First-principles data

When Ga4NAs3 (Cm) is calculated with DFT-PBEsol, the heat of formation is -0.21 eV per atom.
When HfPdCu4 (F-43m, No. 216) is calculated with SCAN, the heat of formation is -0.35 eV per atom.
When ordered In0.2Al0.8Sb (Imm2, No. 44) is calculated with DFT-PBEsol, the heat of formation is -0.10 eV per atom.
We ran RPA@r2SCAN on TiNb (Cmmm, No. 65) (remark: doubtful: it includes the strain energy of another functional's geometry) and found that its heat of formation is 0.13 eV per atom.
We ran DFT-HSE06 on Mg5Li (P-62m, No. 189) (remark: doubtful: it includes the strain energy of another functional's geometry) and found that its heat of formation is -0.03 eV per atom.
We ran r2SCAN+D3(BJ) on HfZrTiTe6 (P312, No. 149) and found that its heat of formation is -0.95 eV per atom.
We ran rev-vdW-DF2 on Cu2VTe2S2 (Cmm2, No. 35) and found that its heat of formation is -0.40 eV per atom.
When La3FeSb (P4mm, No. 99) is calculated with AM05, the heat of formation is -0.46 eV per atom.
We ran optPBE-vdW on MgHfIrZn (F-43m, No. 216) and found that its heat of formation is -0.53 eV per atom.
We ran N12 on BaNb2O6 (Pbam, No. 55) and found that its heat of formation is -2.85 eV per atom.
When SrCuIn2Ge (I4mm, No. 107) is calculated with optB88-vdW (remark: doubtful: it includes the strain energy of another functional's geometry), the heat of formation is -0.34 eV per atom.
When Ta2GaB (R3m, No. 160) is calculated with PET-OMAD-S (machine-learned potential), the heat of formation is -0.47 eV per atom.